The helium interstitial (He_i) in vanadium disilicide (VSi2) (P6222, no. 180) (a further low-energy position, He adjacent to 2 V and 2 Si, 1.50 Å off the closest undisplaced Si site) was studied in r2SCAN meta-GGA (remark: not checked against measurements), where its relative energy (above r2SCAN's most stable site, which has He next to 1 V and 2 Si; without zero-point energy) equals 0.06 eV.

Random vacancies on the Si sublattice of trinickel silicide (Ni3Si) (Pm-3m, no. 221) (23% Si-site defects, equivalent to 5.8 in every 100 lattice sites, spins initialized ferromagnetically) was studied in r²SCAN on PBEsol geometries (remark: this functional tends to overestimate metals' moments), where its density of states at the Fermi level equals 0.64 states/(eV atom).

the reaction RhCp(CO)2(g) + 29/2 O3(g) → Rh(s) + 7 CO2(g) + 29/2 O2(g) + 5/2 H2O(g) was studied in ωB97M(2) with measured sublimation enthalpies (remark: the same calculation in ωB97M-V missed its lab check), where its reaction enthalpy at 298 K equals -59.26 eV.

An O atom (bonded to 3 In; to 4 In without the defect; 3.68 Å from the defect) at interstitial H (charge -1; as H on metal; nearest metals In at 1.8 Å, In at 2.0 Å, In at 3.1 Å, In at 3.2 Å and In at 3.2 Å) in amorphous In2O3 was studied in r2SCAN meta-GGA (remark: such values missed their lab check; a learned potential made the glass; usually not the lowest form at this charge), where its quadrupole coupling C_Q of ¹⁷O equals 3.40 MHz and its field-gradient asymmetry η equals 0.23.

Within HSE06 on r²SCAN+rVV10 geometries, scandium- and hydrogen-doped tetragonal ZrO2 (space group P42/nmc) with Sc on 3.12% of the cation sites and H on 1.56% of the anion sites (0 GPa, Zr31ScO63H quasirandom supercell, single configuration) (remark: not checked against measurements) is found to have a highest filled level relative to the polar Pca21 phase's (aligned at the anions) of 0.11 eV and a lowest empty level relative to the polar Pca21 phase's (aligned at the anions) of 0.04 eV.

Within harmonic transition-state theory on RPBE//rev-vdW-DF2, the reaction Mo((CH3)3CN)2Cl2* → Mo((CH3)3CN)2Cl* + Cl* on Mo(110) precovered with 5.7 CH3 per nm² (lateral cell area: 1.75 nm²) (remark: a ligand has nearly left the adsorbed molecule; the saddle has no imaginary mode on a rigid slab; may be too fast, as any rise to the separated fragments isn't counted; the reactant is unbound in this method, so this means little) is found to have a log10 of the forward rate constant in s⁻¹ (200 °C) of 9.7, a log10 of the forward rate constant in s⁻¹ (300 °C) of 10.1 and a log10 of the forward rate constant in s⁻¹ (400 °C) of 10.4.

Within harmonic transition-state theory on rev-vdW-DF2, the reaction NH3* → NH2* + H* on Ru(10-15) precovered with 1.2 dmpd per nm² (1.69 nm² cell, dmpd: 2,4-dimethylpentadienyl) (remark: this method missed its lab check on clean surfaces' barriers) is found to have a log10 of the forward rate constant in s⁻¹ (200 °C) of 4.8, a log10 of the forward rate constant in s⁻¹ (300 °C) of 6.1, a log10 of the forward rate constant in s⁻¹ (400 °C) of 7.0 and a log10 of the backward rate constant in s⁻¹ (300 °C, per site at unit coverages) of 1.1.

Tc on Ga's site in β-Ga2O3 (charge +1, spin 3/2, on the Ga site with 6 O at a mean 2.00 Å, about Cs symmetry, nucleus: Ga with 4 O at 1.82 to 1.86 Å, 3.38 Å from the atom with the most spin, mean of 2 alike, the higher in isotropic coupling's size of 2 such) was studied in PBEsol on HSE06 geometries (remark: the isotropic part lacks core polarization), where its isotropic ⁶⁹Ga hyperfine coupling a equals 23.4 MHz and its axial ⁶⁹Ga hyperfine coupling b (A∥ = a + 2b) equals 1.44 MHz.

Si3H8 adsorbed on Si-terminated Mo3Si(110) precovered with 3.7 N(CH3)2 per nm² (1.35 nm² cell) was studied in optB88-vdW//rev-vdW-DF2 (remark: the same calculation in rev-vdW-DF2 missed its lab check on clean surfaces; the layer rearranges into a higher form than its reference, and a lower one may exist; an adsorbate has partly split; the search may have missed a lower arrangement of the layer), where its adsorption energy (negative if bound) equals -1.48 eV.

Within r2SCAN meta-GGA, a Si dangling bond (backed by three N) with added H near the interface of Si3N4 on the polar faces of Al0.25Ga0.75N (5.1 Å into the amorphous Si3N4 from interface 2, the N face, (000-1), of Al0.25Ga0.75N against Si3N4) (remark: one site in one model; a lower structure may be missing; the defect moves or rebonds away from this site; not checked against measurements) is found to have a binding energy (positive if bound) relative to interstitial H 5.7 Å into the amorphous Si3N4 (Fermi level at the CBM of Al0.25Ga0.75N) of 0.97 eV.

A manganese substitutional on boron (Mn_B) in c-boron nitride (net spin moment: 2 μB for charge +2, 1 μB for charge +1) was studied in DD-r²SCAN (remark: such values missed their lab check), where its emission width at 0 K (electron capture at charge +2) equals 0.52 eV.

Within LAK on r²SCAN geometries, a Ga atom (neighbours O at 1.80, 1.91, 1.98, 2.03 and 2.09 Å; nearest metal Ga at 2.99 Å; 2.48 Å from the defect) at interstitial H (charge +1; as a hydroxyl; nearest metals Zn at 2.5 Å, Ga at 2.5 Å, Zn at 2.5 Å, Zn at 2.6 Å and Ga at 2.8 Å) in a-Ga-Zn-O (cation ratio Ga:Zn = 1:1) (remark: such values missed their lab check; a learned potential made the glass; includes a lasting rearrangement of the glass) is found to have a quadrupole coupling C_Q of ⁷¹Ga of -12.5 MHz and a field-gradient asymmetry η of 0.85.

Within B3LYP-D4/C-PCM with 12 explicit outer waters, aqueous-phase [Ti(C6H6O7)(OH)(H2O)2]+ (octahedral, singlet, ligand bound by 1 alcohol O and 2 carboxyl O, protonated at carboxyl O ×2; ligand, in any protonation state: citrate) is found to have a mean bond length from Ti to the ligand's alcohol O of 1.828 Å, a mean bond length from Ti to the ligand's carboxyl O of 2.095 Å, a mean bond length from Ti to hydroxide of 1.783 Å, a mean bond length from Ti to water of 2.061 Å, a number of hydrogen bonds donated to the outer waters of 7 and a number of hydrogen bonds accepted from the outer waters of 4.

Within r2SCAN meta-GGA, an O atom (bonded to 4 Zn; 3.32 Å from the defect) at an O vacancy holding one H (charge -1; as H on metal; the missing O was bonded to 5 Zn; nearest metals Zn at 2.0 Å, Zn at 2.0 Å, Zn at 2.2 Å, Zn at 2.4 Å and Zn at 2.5 Å) in a-Ga-Zn-O (cation ratio Ga:Zn = 1:5) (remark: not checked against measurements; a learned potential made the glass; it may ionize in a larger cell; metals trap two of the electrons, and in HSE06 such forms are almost never as stable as charge +1; without the cell's charged background, about 0.2 eV higher per unit of positive charge; with the core hole its sign may differ) is found to have an initial-state O 1s binding-energy shift (relative to its element's mean in the defect-free film) of -0.10 eV and an initial-state O 1s binding-energy shift (relative to the same atom without the defect) of -0.19 eV.

B migration by the interstitial mechanism in NbC (Fm-3m) was studied in r²SCAN+rVV10 on rescaled r²SCAN geometries (remark: not checked against measurements), where its migration barrier for diffusion in three dimensions (without zero-point energy) equals 1.26 eV and its migration barrier for diffusion in three dimensions (with zero-point energy from r2SCAN) equals 1.25 eV.

The removal of one surface atom as HfCl4(g) on amorphous HfO2 with 6.7 OH/nm² after adsorption of 6.7 HCl/nm² (A = 1.20 nm² per surface cell) was studied in RPBE//r²SCAN+rVV10 (remark: not checked against measurements; a rebuilt layer, which a real surface needn't reach; an upper bound; one patch of a glass that a learned potential made), where its removal energy (at the easiest site found, with any ligands taken from the surface) equals 0.92 eV.

An O atom (bonded to 3 In and 1 Zn; 3.06 Å from the defect) at interstitial H (charge -1; as H on metal; nearest metals Zn at 1.7 Å, In at 1.8 Å, In at 2.8 Å, In at 2.8 Å and Ga at 3.4 Å) in amorphous In-Ga-Zn-O (In:Ga:Zn = 3:1:2) was studied in LAK on r²SCAN geometries (remark: such values missed their lab check; a learned potential made the glass; usually not the lowest form at this charge; the sign means little, as η is near 1), where its quadrupole coupling C_Q of ¹⁷O equals -1.65 MHz.

Within HSE06 hybrid DFT, F on O's site next to S on O's site in α-quartz SiO2 (P3221) (charge 0, spin 1/2, about C1 symmetry, nucleus: O with 2 Si at 1.62 to 1.64 Å, 1.64 Å from the atom with the most spin) (remark: this charge is never the stable one) is found to have a principal ¹⁷O hyperfine value (smallest in size) of -24.4 MHz, a principal ¹⁷O hyperfine value (middle in size) of -25.4 MHz, a principal ¹⁷O hyperfine value (largest in size) of -56.8 MHz and a core-polarization part of the isotropic ¹⁷O hyperfine coupling of 7.97 MHz.

Within PBE0-D3(BJ)//ωB97X-D3(BJ), the gas-phase ion-pair formation e⁻ + YCl3(PMe3) → YCl2(PMe3)⁺ + Cl⁻ + e⁻ (remark: not checked against measurements) is found to have a thermochemical threshold energy at 0 K of 7.36 eV.

Ta-substituted cubic SrTiO3 (Pm-3m) ([Ta] = 1.0×10²¹ cm⁻³, 6.25% of Ti sites) (periodically doped with neutral impurities, r2SCAN cell parameters from before doping, excluding SOC) was studied in HSE06 on r²SCAN geometries (remark: not checked against measurements; forms that distort the whole host were lower), where its number of free electrons per dopant equals 1.

the reaction Ni(CH2CHCH2)Cp(g) + 3/2 (CH3)3CNH2(g) → Ni(s) + 25/6 CH3CHCH2(g) + 3/2 HCN(g) was studied in CCSD(T) with measured sublimation enthalpies, where its reaction enthalpy at 298 K equals 2.69 eV.

Within r²SCAN ΔSCF, an In atom (with a share of the trapped electrons; neighbours O at 2.11, 2.15, 2.15 and 2.17 Å; nearest metal Ga at 3.03 Å; 2.01 Å from the defect) at an O vacancy (charge 0; the missing O was bonded to 2 In and 1 Ga; nearest metals Ga at 1.4 Å, In at 2.0 Å, In at 2.0 Å, Ga at 3.1 Å and Zn at 3.1 Å) in low-density amorphous InGaZnO4 (4.75 g/cm³) (remark: not checked against measurements; a learned potential made the glass) is found to have a core-level In 3d binding-energy shift (relative to its element's mean in the defect-free film) of -0.60 eV.

Within r²SCAN on r²SCAN+rVV10 geometries, a surface Al atom (bonded to 3 O, and to C of the adsorbate; 0.1 Å below the adsorbate-free surface's top heavy atom) beside reacted ZnEt2 (split into C2H5Zn (on O) and C2H5 (on Al)) on clean amorphous Al2O3 surface (adsorbate coverage of 0.90 per nm²) (remark: one small patch, and a learned potential made the glass; other products may be lower) is found to have a Bader charge of Al (ground state) of 2.42 e and a Bader charge of Al (with the core hole, counting its charge) of 2.72 e.

one F atom on free-standing graphene with a divacancy rebuilt as three pentagons and three heptagons was studied in r²SCAN+rVV10 (remark: bonds of the sheet break open; the atom probably desorbs more easily than it passes), where its zero-point correction to the barrier to pass through the sheet from where it lands equals 0.02 eV.